uranium tetraaluminide (UAl4) in Imma by PBE → net magnetic moment 0.00 μB/atom
RbAgF2 in Cmcm by r2SCAN → net magnetic moment 0.00 μB/atom
TlNiMn2O6 in Immm by r2SCAN → volume 10.2 Å³/atom
V4Ni5Sb5 in I-4 by r2SCAN → net magnetic moment 0.00 μB/atom
Bi2Mn3O8F2 in C2/m by r2SCAN → net magnetic moment 0.00 μB/atom
TlCoF6 in Fm-3m by HSE06 → formation energy -2.03 eV/atom
PtIBr in Cm by r2SCAN+rVV10 → density 7.39 g/cm³, energy above competing phases 72 meV/atom, cohesive energy 3.18 eV/atom
calcium fluoroberyllate (CaBeF4) in I41/amd by r2SCAN → density 2.89 g/cm³, energy above competing phases -32 meV/atom, cohesive energy 5.47 eV/atom
Pt3Te2Se4 in C2/m by r2SCAN → formation energy -0.43 eV/atom
URuGe in Pnma by r2SCAN → volume 18.8 Å³/atom
KMn3CuP3 in Pmmn by r2SCAN → volume 18.8 Å³/atom
ZnVBrCl3 in Pmc21 by r2SCAN+U → largest atomic moment 2.48 μB, magnetisation 0.00 T, lead of parallel spins over the best other order -123.2 meV per magnetic atom
Ir3Se8 in R-3 by r2SCAN → net magnetic moment 0.00 μB/atom
CsBiS2 in P63/mmc by r2SCAN+rVV10 → formation energy -0.94 eV/atom
Cs2Co2O5 in R3m by r2SCAN+U → largest atomic moment 2.78 μB, magnetisation 0.00 T, lead of parallel spins over the best other order -504 meV per magnetic atom
Hf4Os5Sn in R-3m by r2SCAN → volume 17.0 Å³/atom